formula & symmetry & case & theory & calculated E$_{gap}$ [eV] \\
\hline
tetragonal Ba$_{2}$CuNi$_{3}$P$_{8}$ (barium copper nickel phosphide) & P$\bar{4}$m2 & -2.4% uniaxial strain along [110] & GAM & 0.0 \\
Ga4AlN2As3 & R3m & at 10 GPa & DFT-PBEsol & 0.0 \\